Calculated properties

Formula	Space group	System	Method	Remark	Result
Nb-Ni compound NbNi	P4/mmm, No. 123	(110) facet, 9.6 Å thick film	DFT-HSE06	-	calculated electronic band gap 0.00 eV
TiPt4Se5Te5	P3m1	-	DFT (LDA)	-	electronic density of states near the Fermi level (within about 0.4 eV) 0.439 states/eV per atom; maximum local spin moment 0.003 μ_B
Fr<sub>2</sub>PtTe<sub>2</sub> (francium platinum telluride)	Immm, No. 71	neutral Fr-site vacancy, 35-atom cell, μ<sub>i</sub> = μ<sub>i</sub>(pure element)	r²SCAN+rVV10	-	E<sub>form</sub> 2.38 eV
Ti-Co-Pd compound Ti<sub>2</sub>CoPd	P4/mmm, No. 123	(110) facet, 7.9 Å thick film	r²SCAN+rVV10	doubtful	net magnetization 0.07 μ_B/atom
IrAl<sub>2</sub>O<sub>6</sub> (iridium aluminum oxide)	P4<sub>2</sub>/mnm, No. 136	Zn at the Al position, sublattice concentration 1/8	DFT-HSE06	-	energy of substitution 6.03 eV
Nb-Rh compound NbRh	P4/mmm, No. 123	(101) facet, 9.1 Å thick film	DFT (LDA)	-	workfunction 4.86 eV
AuNbS<sub>3</sub> (gold niobium sulfide)	Cmcm, No. 63	-	DFT-PBEsol	-	electronic density of states near the Fermi level (within about 0.4 eV) 0.094 states/eV per atom
HfNi<sub>2</sub>B<sub>2</sub> (hafnium nickel boride)	I4/mmm, No. 139	(100) facet, 8.5 Å thick film	DFT-HSE06	-	workfunction 4.30 eV